Calculated properties

According to PBEsol+DMFT at 600 K with a fixed double counting, paramagnetic, NiCo in P-6m2 (double counting: fixed, bands: pbesol, kelvin: 600) has a gap in the paramagnetic DMFT spectral function of 0.0 eV, a DMFT mass renormalization of 2.19, a Sommerfeld parameter γ per f.u. in dynamical mean-field theory (DMFT) of 35.4 mJ/(mol K²), a max. long-lived local moment mz (DMFT, PM phase) of 0.90 μ_B and a largest equal-time local moment ⟨m_z²⟩^(1/2) from dynamical mean-field theory (DMFT) of 1.64 μ_B.

At the r²SCAN+DMFT at 600 K with a fixed double counting, paramagnetic level, Co4Pd5 in I4/mmm (double counting: fixed, bands: r2scan, kelvin: 600) shows a gap in the paramagnetic DMFT spectral function of 0.0 eV, a max. long-lived local moment mz (DMFT, PM phase) of 1.64 μ_B and a largest equal-time local moment ⟨m_z²⟩^(1/2) from dynamical mean-field theory (DMFT) of 1.90 μ_B.

According to PBEsol+DMFT at 600 K with a fixed double counting, paramagnetic, Au2Fe in I4/mmm has a gap in the paramagnetic DMFT spectral function of 0.0 eV, a largest equal-time local moment ⟨m_z²⟩^(1/2) from dynamical mean-field theory (DMFT) of 2.84 μ_B and a max. long-lived local moment mz (DMFT, PM phase) of 2.71 μ_B.

At the PBEsol+DMFT at 600 K with a fixed double counting, paramagnetic level, Nb7Ta8CrS8 in P4mm (double counting: fixed, bands: pbesol, kelvin: 600) shows a gap in the paramagnetic DMFT spectral function of 0.0 eV, a DMFT persistent local moment of 3.54 μ_B and a DMFT local moment μ_loc (instantaneous) of 3.8 μ_B.

At the PBEsol+DMFT at 600 K with a fixed double counting, paramagnetic level, Ni2Pt3 in Immm (double counting: fixed, bands: pbesol, kelvin: 600) shows a gap in the paramagnetic DMFT spectral function of 0.0 eV, a DMFT mass renormalization of 1.48, a Sommerfeld parameter γ per f.u. in dynamical mean-field theory (DMFT) of 37.5 mJ/(mol K²), a max. long-lived local moment mz (DMFT, PM phase) of 0.35 μ_B and a largest equal-time local moment ⟨m_z²⟩^(1/2) from dynamical mean-field theory (DMFT) of 1.07 μ_B.

At the PBEsol+DMFT at 600 K with a fixed double counting, paramagnetic level, Zr2VMn3 in P63/mmc (double counting: fixed, kelvin: 600) shows a gap in the paramagnetic DMFT spectral function of 0.0 eV, a DMFT mass renormalization of 2.20, a Sommerfeld parameter γ per f.u. in dynamical mean-field theory (DMFT) of 52.7 mJ/(mol K²), a max. long-lived local moment mz (DMFT, PM phase) of 1.20 μ_B and a largest equal-time local moment ⟨m_z²⟩^(1/2) from dynamical mean-field theory (DMFT) of 2.47 μ_B.

According to r²SCAN+DMFT at 600 K with a fixed double counting, paramagnetic, Be5Pd4Co3 in P4/mmm (double counting: fixed, bands: r2scan, kelvin: 600) has a gap in the paramagnetic DMFT spectral function of 0.0 eV and a max. long-lived local moment mz (DMFT, PM phase) of 1.01 μ_B.

According to PBEsol+DMFT at 600 K, paramagnetic, Cr3Ca5O13 in P63/m (double counting: following, bands: pbesol, kelvin: 600) has a gap in the paramagnetic DMFT spectral function of 0.0 eV, a DMFT mass renormalization of 1.56, a Sommerfeld parameter γ per f.u. in dynamical mean-field theory (DMFT) of 128.4 mJ/(mol K²), a max. long-lived local moment mz (DMFT, PM phase) of 0.66 μ_B and a largest equal-time local moment ⟨m_z²⟩^(1/2) from dynamical mean-field theory (DMFT) of 1.72 μ_B.

At the PBEsol+DMFT at 600 K with a fixed double counting, paramagnetic level, V3Ti2N5 in C2/m shows a gap in the paramagnetic DMFT spectral function of 0.0 eV, a DMFT mass renormalization of 1.79, a Sommerfeld parameter γ per f.u. in dynamical mean-field theory (DMFT) of 32.4 mJ/(mol K²), a largest equal-time local moment ⟨m_z²⟩^(1/2) from dynamical mean-field theory (DMFT) of 1.88 μ_B and a max. long-lived local moment mz (DMFT, PM phase) of 0.69 μ_B.

At the PBEsol+DMFT at 600 K with a fixed double counting, paramagnetic level, TiCrGe in P-62m (double counting: fixed, bands: pbesol, kelvin: 600) shows a gap in the paramagnetic DMFT spectral function of 0.0 eV, a DMFT mass renormalization of 1.95, a Sommerfeld parameter γ per f.u. in dynamical mean-field theory (DMFT) of 26.2 mJ/(mol K²), a max. long-lived local moment mz (DMFT, PM phase) of 1.12 μ_B and a largest equal-time local moment ⟨m_z²⟩^(1/2) from dynamical mean-field theory (DMFT) of 2.27 μ_B.

According to r²SCAN+DMFT at 600 K with a fixed double counting, paramagnetic, Mn2Nb3Ge in I41/amd (double counting: fixed, bands: r2scan, kelvin: 600) has a gap in the paramagnetic DMFT spectral function of 0.0 eV, a DMFT mass renormalization of 1.40, a Sommerfeld parameter γ per f.u. in dynamical mean-field theory (DMFT) of 19.1 mJ/(mol K²), a max. long-lived local moment mz (DMFT, PM phase) of 0.50 μ_B and a largest equal-time local moment ⟨m_z²⟩^(1/2) from dynamical mean-field theory (DMFT) of 2.08 μ_B.

According to PBEsol+DMFT at 600 K with a fixed double counting, paramagnetic, Mn4MoTa in P63mc (double counting: fixed, bands: pbesol, kelvin: 600) has a gap in the paramagnetic DMFT spectral function of 0.0 eV, a DMFT mass renormalization of 1.91, a Sommerfeld parameter γ per f.u. in dynamical mean-field theory (DMFT) of 51.8 mJ/(mol K²), a max. long-lived local moment mz (DMFT, PM phase) of 1.07 μ_B and a largest equal-time local moment ⟨m_z²⟩^(1/2) from dynamical mean-field theory (DMFT) of 2.34 μ_B.

At the PBEsol+DMFT at 600 K with a fixed double counting, paramagnetic level, Ni6Pd9In in P4/mmm (double counting: fixed, kelvin: 600) shows a gap in the paramagnetic DMFT spectral function of 0.0 eV, a DMFT mass renormalization of 2.20, a Sommerfeld parameter γ per f.u. in dynamical mean-field theory (DMFT) of 166.2 mJ/(mol K²), a max. long-lived local moment mz (DMFT, PM phase) of 0.60 μ_B and a largest equal-time local moment ⟨m_z²⟩^(1/2) from dynamical mean-field theory (DMFT) of 1.08 μ_B.

At the PBEsol+DMFT at 600 K with a fixed double counting, paramagnetic level, ZnFe4TiSi2 in P4/mmm (double counting: fixed, bands: pbesol, kelvin: 600) shows a gap in the paramagnetic DMFT spectral function of 0.0 eV, a DMFT mass renormalization of 1.52, a Sommerfeld parameter γ per f.u. in dynamical mean-field theory (DMFT) of 27.0 mJ/(mol K²), a max. long-lived local moment mz (DMFT, PM phase) of 0.32 μ_B and a largest equal-time local moment ⟨m_z²⟩^(1/2) from dynamical mean-field theory (DMFT) of 1.68 μ_B.

At the r²SCAN+DMFT at 600 K with a fixed double counting, paramagnetic level, Ti5Fe2GaC5 in P4/mmm (double counting: fixed, bands: r2scan, kelvin: 600) shows a gap in the paramagnetic DMFT spectral function of 0.0 eV, a max. long-lived local moment mz (DMFT, PM phase) of 1.20 μ_B and a largest equal-time local moment ⟨m_z²⟩^(1/2) from dynamical mean-field theory (DMFT) of 2.04 μ_B.

According to r²SCAN+DMFT at 600 K with a fixed double counting, paramagnetic, Mn8Nb3Zr in Cm (double counting: fixed, bands: r2scan, kelvin: 600) has a gap in the paramagnetic DMFT spectral function of 0.0 eV, a max. long-lived local moment mz (DMFT, PM phase) of 1.13 μ_B and a largest equal-time local moment ⟨m_z²⟩^(1/2) from dynamical mean-field theory (DMFT) of 2.36 μ_B.